Au2Mn2AsSb (P4mm); DFT (r2SCAN); density of electronic states g(E) within roughly 0.2 eV on either side of the Fermi level: 0.375 states/eV per atom; spin polarisation near the Fermi level: 5.41 %; largest local magnetic moment (spin contribution): 3.950 Bohr magnetons
gamma′-Ni2Fe2N; DFT (PBE); density of electronic states g(E) within roughly 0.2 eV on either side of the Fermi level: 0.841 states/eV per atom; spin polarisation near the Fermi level: -66.86 %; largest local magnetic moment (spin contribution): 2.473 Bohr magnetons
NiO (nickel oxide) (P4/nmm, #129); rev-vdW-DF2; density of electronic states g(E) within roughly 0.2 eV on either side of the Fermi level: 0.828 states/eV per atom
intermetallic MgY4ScOs2 (R-3m, #166); optB88-vdW; density of electronic states g(E) within roughly 0.2 eV on either side of the Fermi level: 0.834 states/eV per atom
intermetallic RhCu (R-3m, #166), under an applied pressure of 12 GPa; DFT (r2SCAN); density of electronic states g(E) within roughly 0.2 eV on either side of the Fermi level: 1.146 states/eV per atom; mean carrier speed at the Fermi energy: 3.946 10⁵ m/s; enthalpy difference with respect to the Cmmm structure: -100.5 meV per atom
Cs2CuO2 (cesium copper oxide) (I4/mmm, #139); DFT (PBEsol); density of electronic states g(E) within roughly 0.2 eV on either side of the Fermi level: 0.704 states/eV per atom; spin polarisation near the Fermi level: -98.75 %; largest local magnetic moment (spin contribution): 0.342 Bohr magnetons
Pt3NiGeSi3 (Pm, #6), (001) in-plane biaxial strain of +1.6%, no out-of-plane cell relaxation; DFT (PBE); density of electronic states g(E) within roughly 0.2 eV on either side of the Fermi level: 0.296 states/eV per atom; E_strain: 8.043 meV per atom; mean in-plane stress σ∥ (positive = tensile): 5.271 GPa
In4As2NSb (Pm); DFT (PBE); density of electronic states g(E) within roughly 0.2 eV on either side of the Fermi level: 0.121 states/eV per atom
NaVS2 (sodium vanadium sulfide) (P-3m1, #164); DFT (PBE); density of electronic states g(E) within roughly 0.2 eV on either side of the Fermi level: 1.077 states/eV per atom; mean carrier speed at the Fermi energy: 0.782 10⁵ m/s; spin polarisation near the Fermi level: 100 %; largest local magnetic moment (spin contribution): 1.786 Bohr magnetons
B2 NiMn (Pm-3m); DFT (PBE); density of electronic states g(E) within roughly 0.2 eV on either side of the Fermi level: 0.771 states/eV per atom; mean carrier speed at the Fermi energy: 3.198 10⁵ m/s; spin polarisation near the Fermi level: -63.11 %; largest local magnetic moment (spin contribution): 3.441 Bohr magnetons
CsCl-type ZrRu; DFT (PBEsol); density of electronic states g(E) within roughly 0.2 eV on either side of the Fermi level: 0.311 states/eV per atom; mean carrier speed at the Fermi energy: 6.927 10⁵ m/s; orientationally averaged unscreened plasma frequency: 4.967 eV; (ρλ)_avg over directions: 15.71 10⁻¹⁶ Ω m²
Mg2Sn2As3 (magnesium tin arsenide) (R3m, #160), biaxial ε∥ = -2%, (10-10) plane; DFT (PBE); density of electronic states g(E) within roughly 0.2 eV on either side of the Fermi level: 0.317 states/eV per atom; E_strain: 4.739 meV per atom; mean in-plane stress σ∥ (positive = tensile): -1.673 GPa
Sn2C3 (tin carbide) (R3m, #160); rev-vdW-DF2; density of electronic states g(E) within roughly 0.2 eV on either side of the Fermi level: 0.156 states/eV per atom
ZrSi (Cmmm); DFT (PBEsol); density of electronic states g(E) within roughly 0.2 eV on either side of the Fermi level: 0.469 states/eV per atom; mean carrier speed at the Fermi energy: 4.791 10⁵ m/s
ordered Hf0.5Ti0.5N (P-6m2, #187), [11-20], [1-100] shear strain component = +2.25%; DFT (r2SCAN); density of electronic states g(E) within roughly 0.2 eV on either side of the Fermi level: 0.277 states/eV per atom; E_strain: 3.169 meV per atom; τ: 4.327 GPa
RuTiCN (P6_3mc, #186), under an applied pressure of 2 GPa; SCAN; density of electronic states g(E) within roughly 0.2 eV on either side of the Fermi level: 0.415 states/eV per atom
InAlO3 (indium aluminum oxide) (Pm-3m, #221), at the lattice parameters of LaAlO3; DFT (LDA); density of electronic states g(E) within roughly 0.2 eV on either side of the Fermi level: 0.316 states/eV per atom
ordered PdSi0.5Ge0.5 (P2_1, #4); DFT (r2SCAN) (remark: doubtful: it relaxed to a cell whose proportions differ from the given one's by over 8%); density of electronic states g(E) within roughly 0.2 eV on either side of the Fermi level: 0.260 states/eV per atom
Ru3Si2 (ruthenium silicide) (P-6m2, #187); DFT (PBEsol); density of electronic states g(E) within roughly 0.2 eV on either side of the Fermi level: 1.013 states/eV per atom
HfMoN2 (P-6m2); SCAN; density of electronic states g(E) within roughly 0.2 eV on either side of the Fermi level: 0.569 states/eV per atom
Fe6GaAs (iron gallium arsenide) (P-6m2, #187), magnetic moments reversed on every other (0001) plane; DFT (PBE); density of electronic states g(E) within roughly 0.2 eV on either side of the Fermi level: 1.030 states/eV per atom; spin polarisation near the Fermi level: 3.96 %; largest local magnetic moment (spin contribution): 2.023 Bohr magnetons; energy relative to the ferromagnetically initialized state: 127.9 meV per Fe atom
GaAlNSb (P3m1, #156); DFT (PBEsol); density of electronic states g(E) within roughly 0.2 eV on either side of the Fermi level: 0.375 states/eV per atom
Pt2Ni2SiGe3 (Pm), +2.25% shear strain between [001] and [010]; DFT (PBEsol); density of electronic states g(E) within roughly 0.2 eV on either side of the Fermi level: 0.350 states/eV per atom; E_strain: 1.371 meV per atom; τ: 1.406 GPa
SrSi2 (R-3m); DFT (r2SCAN); density of electronic states g(E) within roughly 0.2 eV on either side of the Fermi level: 0.158 states/eV per atom